When a 2D slab of SnNbS4 is calculated with PET-MAD-S 1.6 (machine-learned potential) (remark: doubtful: the cell and its end members may not have kept one structure), the alloy formation energy referenced to the corresponding SnS2 and NbS2 sheets is 50.88 meV/atom.